Calculated properties

* AlN (wurtzite), Sc content 16.7% of cation sites, (0001) film, biaxial strain ε = -1%, one quasi-random cation arrangement in an Al$_{40}$Sc$_{8}$N$_{48}$ cell: r2SCAN+rVV10 (remark: this method missed its lab check) kt2 (electromechanical coupling) 9.2 %
* wurtzite AlN with B on 16.7% of the cation sites, stress-free, one quasi-random Al40B8N48 cell: HSE06 (remark: the same calculation in r2SCAN+rVV10 missed its lab check) kt2 (electromechanical coupling) 4.5 %